Relaxed structures from a DFT study of N on P's site at the P core of the 30° Shockley partial in BP (F-43m)

They can include metastable forms and reference structures, such as a clean host or a free molecule. Learned potentials proposed many of the starting structures, and made any amorphous part.

The defect in the dipole's cell (B288NP287), relaxed in r2SCAN:
576
Lattice="17.1489 -15.7539 0.7958 16.2748 15.7539 -0.6512 0 0 12.8304" pbc="T T T"
P 10.005 7.536 -0.246
B 11.877 8.187 -0.155
B 23.018 8.224 -0.197
P 13.762 4.898 -0.102
P 19.338 4.916 -0.083
B 15.619 5.554 -0.082
B 21.179 5.585 -0.126
P 15.605 7.52 -0.094
P 21.168 7.545 -0.135
B 17.46 8.173 -0.09
P 17.467 10.136 -0.069
P 11.894 10.164 -0.136
B 13.77 10.807 -0.076
B 19.317 10.786 -0.087
P 17.542 2.289 -0.014
B 13.804 2.927 -0.048
B 19.378 2.953 -0.039
P 19.345 12.746 -0.034
P 13.819 12.774 -0.013
B 15.695 13.429 0.011
P 10.285 -0.419 0.146
P 15.785 -0.335 0.085
B 12.097 0.274 0.074
B 17.616 0.324 0.066
B 21.467 -2.28 0.212
B 10.133 -2.454 0.26
P 23.419 -5.549 0.361
B 25.29 -4.864 0.45
B 8.573 -4.756 0.381
N 8.571 -3.103 0.371
P 25.293 -2.859 0.407
P 6.744 -5.575 0.468
B 4.907 -2.364 0.572
B 27.212 -2.251 0.729
P 4.962 -0.371 0.706
B 3.183 0.325 0.787
P 32.969 -0.337 0.925
B 31.153 0.336 0.969
P 3.369 2.303 0.958
B 5.271 2.936 1.032
P 27.368 -0.281 1.089
P 5.308 4.912 1.102
B 27.599 3.029 1.228
P 27.617 4.973 1.256
B 7.188 5.548 1.256
B 9.069 8.21 1.323
P 9.143 2.233 1.431
P 25.768 2.399 1.411
P 10.96 4.896 1.423
B 23.935 5.617 1.372
P 23.925 7.56 1.376
B 10.997 2.922 1.49
B 22.141 2.971 1.504
P 16.557 4.903 1.531
P 22.107 4.931 1.465
B 12.822 5.557 1.482
B 18.404 5.56 1.521
P 12.813 7.53 1.465
P 18.387 7.519 1.509
B 14.677 8.18 1.505
B 20.233 8.175 1.48
P 14.69 10.148 1.529
P 20.232 10.127 1.497
B 16.552 10.799 1.546
P 7.699 -0.582 1.568
B 20.403 0.334 1.642
P 14.756 2.281 1.58
P 20.316 2.298 1.564
B 16.601 2.94 1.577
P 16.596 12.764 1.604
B 18.454 13.421 1.594
B 16.826 -12.772 1.746
P 13.01 -0.351 1.708
P 18.571 -0.329 1.672
P 24.075 -0.273 1.668
B 9.381 0.287 1.715
B 14.844 0.318 1.678
P 14.969 -13.433 1.753
P 16.868 -10.808 1.805
B 18.729 -10.156 1.823
P 18.745 -8.188 1.847
B 15.033 -7.529 1.842
P 15.016 -5.57 1.831
B 16.861 -4.914 1.821
P 11.227 -2.994 1.832
P 16.815 -2.951 1.774
B 7.769 -2.529 1.761
B 13.068 -2.309 1.766
B 18.66 -2.294 1.772
B 13.185 -10.137 1.853
P 13.188 -8.183 1.871
B 9.483 -7.524 1.947
B 20.608 -7.537 1.888
P 20.6 -5.565 1.871
B 11.316 -4.94 1.891
B 22.461 -4.901 1.93
P 22.429 -2.928 1.864
B 24.282 -2.231 1.922
P 24.353 -8.213 2.03
P 9.473 -5.56 1.95
B 25.763 0.539 1.986
P 26.233 -5.55 2.097
B 5.798 -4.986 2.09
P 5.864 -3.052 2.086
B 28.117 -4.921 2.253
P 28.156 -2.947 2.32
B 6.044 0.258 2.275
B 30.059 -2.312 2.395
P 2.271 -0.346 2.373
B 0.454 0.33 2.418
P 30.246 -0.332 2.559
B 28.466 0.341 2.635
P 6.225 2.238 2.625
P 28.513 2.337 2.775
B 8.133 2.862 2.942
P 8.132 4.866 2.904
B 26.694 5.634 2.875
B 24.839 3.12 2.977
P 24.839 5.022 2.97
B 10.005 5.545 2.992
P 10.005 7.537 2.962
B 23.002 8.184 3.01
P 11.957 2.272 3.141
P 23.056 2.337 3.113
P 13.766 4.904 3.106
P 19.338 4.908 3.124
B 15.622 5.559 3.126
B 21.178 5.571 3.081
P 15.608 7.524 3.113
P 21.159 7.526 3.071
B 11.877 8.189 3.054
B 17.464 8.177 3.117
P 17.473 10.141 3.138
P 11.892 10.167 3.075
B 13.768 10.808 3.135
B 19.328 10.792 3.118
B 23.089 0.356 3.218
P 17.546 2.287 3.192
B 13.809 2.938 3.161
B 19.382 2.947 3.167
P 13.813 12.776 3.201
P 19.381 12.754 3.157
B 15.687 13.43 3.224
P 17.729 -13.439 3.338
P 15.799 -0.334 3.287
P 21.302 -0.315 3.281
B 12.062 0.31 3.303
B 17.633 0.323 3.268
B 14.074 -12.759 3.384
B 19.603 -12.78 3.363
P 14.101 -10.799 3.436
P 19.652 -10.813 3.428
B 15.95 -10.147 3.419
P 15.96 -8.185 3.442
B 17.812 -7.532 3.446
P 17.799 -5.568 3.434
B 14.084 -4.919 3.434
P 14.024 -2.96 3.382
P 19.608 -2.949 3.401
B 15.866 -2.298 3.36
B 21.455 -2.279 3.422
P 10.23 -0.379 3.375
B 21.526 -10.171 3.488
P 10.418 -8.175 3.536
P 21.546 -8.193 3.508
B 12.263 -7.532 3.486
P 12.25 -5.583 3.479
B 19.652 -4.914 3.455
P 8.55 -3.013 3.532
B 10.351 -2.337 3.457
B 23.416 -7.539 3.6
P 23.42 -5.55 3.568
B 8.558 -4.962 3.592
P 25.305 -2.872 3.609
P 6.72 -5.623 3.673
B 25.295 -4.87 3.654
B 4.977 -2.356 3.76
B 27.236 -2.263 3.919
P 5.088 -0.38 3.884
B 25.799 0.535 3.874
B 3.256 0.317 3.963
P 27.478 -0.294 4.188
P 32.947 -0.337 4.155
B 31.126 0.336 4.204
P 3.381 2.299 4.155
B 5.276 2.933 4.225
P 5.312 4.912 4.302
B 27.613 3.037 4.404
P 25.792 2.394 4.476
P 27.621 4.978 4.452
B 7.19 5.548 4.461
B 9.069 8.212 4.532
P 9.119 2.228 4.647
P 10.956 4.894 4.633
B 23.933 5.613 4.607
P 23.923 7.552 4.604
B 10.989 2.919 4.699
B 22.136 2.969 4.723
P 16.56 4.905 4.738
P 22.103 4.928 4.682
B 12.822 5.557 4.69
B 18.405 5.56 4.727
P 12.813 7.529 4.672
P 18.387 7.519 4.716
B 14.679 8.179 4.712
B 20.231 8.172 4.688
P 14.694 10.147 4.735
P 20.232 10.125 4.706
P 24.18 -0.267 4.764
P 14.763 2.286 4.785
P 20.311 2.297 4.781
B 16.605 2.943 4.784
B 16.558 10.799 4.751
P 16.607 12.764 4.804
B 18.472 13.422 4.793
P 13.039 -0.344 4.9
P 18.56 -0.33 4.896
B 14.862 0.322 4.874
B 20.385 0.332 4.872
P 14.963 -13.432 4.968
B 16.822 -12.771 4.959
P 16.865 -10.806 5.015
B 18.728 -10.154 5.032
B 15.033 -7.528 5.05
P 15.017 -5.569 5.04
B 16.861 -4.914 5.029
P 11.289 -2.982 5.049
P 16.81 -2.952 4.981
B 13.109 -2.307 4.989
B 18.655 -2.294 4.981
B 9.275 0.278 4.985
B 13.188 -10.135 5.057
P 13.189 -8.183 5.078
P 18.744 -8.186 5.055
B 20.608 -7.534 5.096
P 20.602 -5.561 5.078
B 11.321 -4.94 5.089
B 22.466 -4.896 5.135
P 22.439 -2.919 5.067
B 24.305 -2.224 5.113
P 24.354 -8.212 5.236
B 9.496 -7.558 5.164
P 9.492 -5.62 5.163
B 7.625 -2.428 5.237
P 26.23 -5.548 5.307
B 5.798 -4.988 5.305
P 5.807 -3.048 5.349
B 28.112 -4.915 5.465
P 28.147 -2.937 5.538
B 30.045 -2.306 5.611
P 2.303 -0.345 5.558
B 0.484 0.33 5.607
B 5.917 0.312 5.552
P 7.615 -0.54 5.663
P 30.161 -0.321 5.794
B 28.315 0.366 5.873
P 6.191 2.27 5.85
P 28.467 2.346 5.988
P 8.128 4.872 6.114
B 26.703 5.612 6.088
B 8.122 2.875 6.153
B 24.901 2.965 6.177
P 24.871 4.937 6.175
B 10.004 5.548 6.201
P 10.006 7.538 6.169
B 22.995 8.19 6.219
P 11.969 2.276 6.345
P 23.081 2.316 6.315
P 13.77 4.907 6.313
P 19.334 4.909 6.332
B 15.624 5.56 6.334
B 21.172 5.572 6.29
P 15.609 7.525 6.321
P 21.156 7.525 6.28
B 11.878 8.188 6.26
B 17.463 8.176 6.325
P 17.471 10.139 6.347
P 11.896 10.166 6.279
B 13.772 10.808 6.339
B 19.323 10.79 6.329
B 23.224 0.36 6.399
P 17.541 2.288 6.401
B 13.816 2.943 6.367
B 19.376 2.948 6.376
P 13.824 12.775 6.403
P 19.354 12.752 6.381
B 15.704 13.43 6.428
P 17.738 -13.439 6.541
P 15.787 -0.335 6.5
P 21.373 -0.318 6.469
B 12.125 0.313 6.49
B 17.617 0.323 6.481
B 14.053 -12.765 6.595
B 19.61 -12.781 6.565
P 14.092 -10.802 6.646
P 19.654 -10.814 6.632
B 15.946 -10.15 6.628
P 15.958 -8.185 6.65
P 17.8 -5.567 6.642
B 14.084 -4.919 6.644
P 14.041 -2.959 6.601
P 19.611 -2.946 6.607
B 15.874 -2.298 6.576
B 21.465 -2.28 6.627
P 10.334 -0.369 6.561
B 21.528 -10.172 6.693
P 21.546 -8.193 6.714
B 12.262 -7.537 6.695
B 17.812 -7.532 6.655
P 12.247 -5.583 6.686
B 19.654 -4.912 6.662
B 10.367 -2.344 6.657
P 10.42 -8.196 6.754
B 23.416 -7.539 6.807
P 23.418 -5.548 6.776
B 8.579 -5.023 6.793
P 8.583 -3.112 6.787
P 25.293 -2.859 6.822
P 6.722 -5.628 6.883
B 25.29 -4.864 6.865
B 4.917 -2.349 6.989
B 27.212 -2.251 7.144
P 4.963 -0.354 7.12
B 3.181 0.331 7.203
P 32.972 -0.336 7.341
B 31.155 0.336 7.385
P 3.366 2.308 7.372
B 5.265 2.95 7.446
P 27.368 -0.28 7.504
P 5.306 4.921 7.516
B 27.598 3.031 7.646
P 27.616 4.975 7.676
B 7.188 5.551 7.671
B 9.07 8.212 7.739
P 9.144 2.238 7.846
P 25.767 2.399 7.827
P 10.962 4.9 7.839
B 23.934 5.611 7.789
P 23.923 7.55 7.796
B 11.001 2.928 7.905
B 22.14 2.968 7.92
P 16.559 4.905 7.947
P 22.105 4.927 7.881
B 12.824 5.56 7.898
B 18.405 5.56 7.937
P 12.814 7.532 7.881
P 18.387 7.52 7.925
B 14.679 8.182 7.921
B 20.233 8.173 7.896
P 14.692 10.15 7.944
P 20.236 10.128 7.914
P 7.676 -0.543 8.017
P 14.76 2.285 7.997
P 20.315 2.297 7.98
B 16.603 2.942 7.994
B 16.556 10.8 7.961
P 16.606 12.766 8.023
B 18.471 13.423 8.019
P 13.022 -0.345 8.128
P 18.571 -0.33 8.088
P 24.075 -0.273 8.083
B 9.384 0.289 8.131
B 14.851 0.321 8.097
B 20.402 0.332 8.058
P 14.969 -13.432 8.168
B 16.826 -12.772 8.161
P 16.868 -10.807 8.221
B 18.729 -10.156 8.238
P 15.018 -5.57 8.248
B 16.862 -4.914 8.237
P 16.813 -2.952 8.194
B 13.107 -2.308 8.203
B 18.659 -2.294 8.19
B 13.185 -10.137 8.269
P 13.188 -8.184 8.287
P 18.744 -8.188 8.262
B 15.033 -7.529 8.259
B 20.608 -7.537 8.304
P 20.6 -5.565 8.287
B 11.319 -4.94 8.3
B 22.461 -4.901 8.345
P 11.286 -2.983 8.263
P 22.428 -2.928 8.279
B 24.282 -2.231 8.337
P 24.353 -8.211 8.445
B 9.496 -7.558 8.383
P 9.49 -5.619 8.388
B 7.654 -2.434 8.409
B 25.762 0.539 8.402
P 26.233 -5.549 8.512
B 5.804 -4.982 8.511
P 5.823 -3.039 8.547
B 28.118 -4.921 8.668
P 28.157 -2.947 8.735
B 6.033 0.295 8.694
B 30.061 -2.312 8.81
P 2.276 -0.344 8.791
B 0.457 0.33 8.835
P 30.247 -0.332 8.974
P 6.215 2.258 9.042
B 28.467 0.341 9.05
P 28.513 2.337 9.192
P 8.132 4.869 9.319
B 26.693 5.634 9.305
B 8.129 2.866 9.356
B 24.839 3.12 9.395
P 24.839 5.022 9.39
B 10.005 5.547 9.408
P 10.005 7.538 9.377
B 23.002 8.184 9.427
P 23.056 2.337 9.529
P 13.766 4.904 9.522
P 19.339 4.908 9.54
B 15.622 5.559 9.542
B 21.178 5.571 9.497
P 15.608 7.524 9.529
P 21.159 7.525 9.488
B 11.877 8.189 9.469
B 17.464 8.177 9.533
P 11.892 10.168 9.49
B 13.768 10.808 9.55
B 19.33 10.793 9.537
B 23.09 0.357 9.634
P 11.957 2.271 9.557
P 17.546 2.287 9.608
B 13.809 2.938 9.577
B 19.382 2.947 9.583
P 17.474 10.142 9.554
P 13.814 12.776 9.615
P 19.389 12.755 9.599
B 15.688 13.43 9.64
P 15.8 -0.335 9.706
P 21.302 -0.315 9.697
B 12.061 0.308 9.72
B 17.634 0.323 9.685
P 17.73 -13.439 9.754
B 14.075 -12.76 9.8
B 19.603 -12.779 9.78
P 19.651 -10.813 9.844
B 15.951 -10.147 9.835
P 14.028 -2.961 9.818
P 19.608 -2.949 9.818
B 15.869 -2.298 9.789
B 21.455 -2.279 9.838
P 10.229 -0.383 9.791
P 14.101 -10.799 9.853
B 21.526 -10.17 9.905
P 15.96 -8.185 9.858
P 21.545 -8.192 9.925
B 12.263 -7.532 9.903
B 17.813 -7.532 9.862
P 12.251 -5.582 9.893
P 17.799 -5.568 9.851
B 14.085 -4.92 9.852
B 19.652 -4.914 9.871
B 10.351 -2.34 9.868
P 10.418 -8.176 9.974
B 23.416 -7.539 10.015
P 23.42 -5.549 9.983
B 8.558 -4.963 10.003
P 25.305 -2.872 10.023
P 6.72 -5.623 10.094
B 25.295 -4.87 10.069
P 8.552 -3.014 10.058
B 4.991 -2.354 10.213
B 27.236 -2.263 10.334
P 5.092 -0.379 10.304
B 25.799 0.534 10.29
B 3.258 0.316 10.383
P 27.478 -0.294 10.603
P 32.947 -0.337 10.571
B 31.127 0.335 10.619
P 3.381 2.298 10.573
B 5.276 2.934 10.646
P 5.312 4.912 10.722
B 27.614 3.035 10.822
P 25.792 2.393 10.892
P 27.622 4.976 10.873
B 7.19 5.547 10.877
B 9.069 8.212 10.948
P 10.954 4.89 11.048
B 23.934 5.619 11.024
P 23.925 7.562 11.023
P 9.112 2.223 11.06
B 10.982 2.912 11.113
B 22.137 2.972 11.139
P 22.105 4.933 11.098
B 12.819 5.553 11.105
B 18.404 5.559 11.143
P 12.812 7.527 11.088
P 18.387 7.518 11.132
B 14.677 8.177 11.128
B 20.231 8.173 11.104
P 20.229 10.123 11.123
P 24.18 -0.267 11.179
P 14.759 2.281 11.201
P 20.312 2.298 11.197
B 16.603 2.941 11.2
P 16.558 4.903 11.154
P 14.692 10.146 11.15
B 16.555 10.798 11.167
P 16.601 12.763 11.222
B 18.463 13.42 11.214
P 13.03 -0.351 11.319
P 18.562 -0.33 11.313
B 14.856 0.318 11.292
B 20.386 0.333 11.288
P 14.963 -13.433 11.383
B 16.823 -12.771 11.375
P 16.866 -10.807 11.43
B 18.728 -10.154 11.448
B 16.861 -4.914 11.446
P 16.814 -2.952 11.402
B 13.079 -2.31 11.424
B 18.657 -2.294 11.399
B 9.265 0.27 11.397
B 13.188 -10.134 11.474
P 13.189 -8.181 11.495
P 18.745 -8.186 11.471
B 15.034 -7.528 11.467
B 20.609 -7.535 11.512
P 15.016 -5.569 11.457
P 20.603 -5.562 11.494
B 11.318 -4.94 11.498
P 11.234 -2.993 11.486
P 22.44 -2.919 11.482
B 24.306 -2.224 11.528
B 9.484 -7.523 11.602
P 9.477 -5.561 11.602
B 22.467 -4.896 11.551
P 24.353 -8.213 11.652
P 26.23 -5.548 11.722
B 5.791 -4.991 11.725
P 5.851 -3.06 11.807
B 28.111 -4.916 11.88
B 7.749 -2.533 11.898
P 28.146 -2.938 11.952
B 30.044 -2.307 12.025
P 2.301 -0.347 11.975
B 0.483 0.33 12.024
B 5.928 0.279 11.97
P 7.637 -0.575 12.103
P 30.16 -0.322 12.209
B 28.316 0.364 12.288
P 6.198 2.252 12.264
P 28.468 2.342 12.404
P 8.128 4.869 12.53
B 26.701 5.617 12.504
B 8.122 2.87 12.569
B 24.901 2.967 12.592
P 24.872 4.94 12.59
B 10.003 5.545 12.616
P 23.081 2.317 12.73
B 23.224 0.361 12.815
P 11.95 2.253 12.759
P 21.374 -0.317 12.884
P 17.739 -13.44 12.957
B 14.053 -12.766 13.01
B 19.611 -12.782 12.982
P 19.655 -10.815 13.049
B 15.947 -10.15 13.044
P 14.03 -2.959 13.017
P 19.614 -2.945 13.023
B 15.868 -2.298 12.992
P 14.093 -10.802 13.061
B 21.529 -10.174 13.111
P 15.959 -8.186 13.065
P 21.547 -8.195 13.131
B 12.26 -7.533 13.11
B 17.813 -7.532 13.07
P 12.242 -5.58 13.102
P 17.8 -5.567 13.058
B 14.08 -4.919 13.06
B 19.655 -4.912 13.078
P 10.416 -8.185 13.17
B 23.417 -7.54 13.223
